Calculated properties

Within r2SCAN+rVV10, CH7CuN9 in C2/c is found to have a H 1s PDOS per atom integrated over occupied states of 0.5 and a centre of gravity of the occupied H 1s states with respect to the top of the valence band of -7.77 eV.
Ag2Zn2Mo3O12 in P1, triclinic was studied in r2SCAN meta-GGA, where its O 2p PDOS per atom integrated over occupied states equals 4.9 and its centre of gravity of the occupied O 2p states with respect to the top of the valence band equals -3.55 eV.